Computed values

- Hf2InGa (Amm2): PBEsol electronic density of states near the Fermi level (within about 0.2 eV) 0.553 states/eV per atom, avg. Fermi velocity vF 5.515 10⁵ m/s, Hill-averaged shear modulus GH 54.68 GPa, aggregate Young's modulus Y (VRH) 141.8 GPa, intraband plasma frequency ωp (isotropic average) 4.950 eV, direction-averaged ρλ 12.11 10⁻¹⁶ Ω m²
- Al1 In1 Y2 (Amm2): PBEsol electronic density of states near the Fermi level (within about 0.2 eV) 0.953 states/eV per atom, Hill-averaged shear modulus GH 29.03 GPa, aggregate Young's modulus Y (VRH) 75.64 GPa, intraband plasma frequency ωp (isotropic average) 3.185 eV, direction-averaged ρλ 16.50 10⁻¹⁶ Ω m², Poisson's ratio (Voigt–Reuss–Hill average) 0.303
- gupeiite (triiron silicide), ε_[001] = -0.8%, uniaxial: HSE06 electronic density of states near the Fermi level (within about 0.2 eV) 0.332 states/eV per atom, spin polarization ratio near the Fermi energy -30.54 %, largest local magnetic moment (spin contribution) 2.967 μ_B; vs expt.: unstrained Fe3Si (Cu2MnAl type, Fm-3m): ordered moment 2.15 μB (for Fe, Fe II site)
- Ba2HfTiRh2Sb4 (C222): HSE06 electronic density of states near the Fermi level (within about 0.2 eV) 0.361 states/eV per atom
- Cd1 Hf5 (P4/mmm), ε_[100] = -1%, uniaxial: r2SCAN+SOC electronic density of states near the Fermi level (within about 0.2 eV) 1.067 states/eV per atom, E_strain 0.714 meV per atom, uniaxial stress (tension positive) -1.149 GPa
- Al2 Fe1 Mn1 (P4/mmm), -1% (100) biaxial strain: HSE06 electronic density of states near the Fermi level (within about 0.2 eV) 0.316 states/eV per atom, spin polarization ratio near the Fermi energy -40.80 %, largest local magnetic moment (spin contribution) 3.665 μ_B, E_strain -14.01 meV per atom, half-trace of the in-plane stress tensor (compression negative) 0.739 GPa
- C2 Hf3 (P3̄m1): r²SCAN electronic density of states near the Fermi level (within about 0.2 eV) 0.516 states/eV per atom
- Ir1 Pt3 Si2 (P4̄m2): OFR2 electronic density of states near the Fermi level (within about 0.2 eV) 0.149 states/eV per atom
- monoclinic tungsten diphosphide, ε_[100] = +1.5%, uniaxial: vdW-DF-cx electronic density of states near the Fermi level (within about 0.2 eV) 0.299 states/eV per atom
- Au1 Ga2 Mg4 Pt3 (C2), +1% (001) biaxial strain: HSE12s electronic density of states near the Fermi level (within about 0.2 eV) 0.269 states/eV per atom, E_strain 1.730 meV per atom, half-trace of the in-plane stress tensor (compression negative) 1.640 GPa
- Al1 In2 N1 Sb2 (P3m1): r2SCAN+rVV10 electronic density of states near the Fermi level (within about 0.2 eV) 0.166 states/eV per atom
- As2 Ba1 Cu1 Zn1 (I4̄m2): PBEsol electronic density of states near the Fermi level (within about 0.2 eV) 0.377 states/eV per atom, Hill-averaged shear modulus GH 26.50 GPa, aggregate Young's modulus Y (VRH) 69.50 GPa, single-crystal elastic constant C11 122.3 GPa, single-crystal elastic constant C12 26.19 GPa, single-crystal elastic constant C13 51.79 GPa